* GaS (R3m), +3% biaxial strain in the (0001) plane: rev-vdW-DF2 calculated smallest direct gap 0.726 eV; vs experiment: unstrained GaS (P63/mmc): smallest direct gap 2.8 eV (298 K, approximate one-photon absorption edge)
* BaSb2Te4 (R-3m): hybrid DFT (HSE06) calculated smallest direct gap 0.707 eV
* AlF9Sc2 (P-3m1), (0001) in-plane biaxial strain of -1.6%: DFT (PBEsol) calculated smallest direct gap 6.557 eV
* AsAuS2 (Pm): PBE0 calculated smallest direct gap 1.906 eV
* ZrGeO4 (C2/m), on the lattice of TiGeO4: DD-r2SCANH calculated smallest direct gap 6.971 eV
* WF3 (C2/m), +2.4% biaxial strain in the (001) plane, other dimensions held: DFT (r2SCAN) calculated smallest direct gap 0.694 eV
* HfO4Sn (Cmmm), under an applied pressure of 7.5 GPa: TM calculated smallest direct gap 2.745 eV
* CaFH2Rb (P4/mmm), under uniaxial strain of -0.8% in the [100] direction: DFT (LDA) calculated smallest direct gap 2.670 eV
* ordered AlSb0.4As0.6 (Cm): DFT (r2SCAN) calculated smallest direct gap 1.581 eV
* Ga2HgS2Se2 (C2), under an applied pressure of 3 GPa: DD-RSH-CAM calculated smallest direct gap 2.615 eV
* As2BGa (R3m), (10-10) in-plane biaxial strain of -0.5%: WC calculated smallest direct gap 0.302 eV
* HgLi2MgN2 (R3m): r2SCANh calculated smallest direct gap 0.393 eV
* rock-salt indium(III) nitride: DFT (LDA) (remark: doubtful: the gap is so narrow that the bands may be crossed or inverted) calculated smallest direct gap 0.967 eV; vs experiment: InN (P63mc): band gap 0.7 eV (approximate)
* ordered Hg0.375Zn0.625S (P3m1): TASK calculated smallest direct gap 1.452 eV
* AgCuSe4SiZn (I-4), (100) in-plane biaxial strain of -1%: TASK calculated smallest direct gap 1.374 eV
* AsLaMgO (P4/nmm): hybrid DFT (HSE06) calculated smallest direct gap 1.949 eV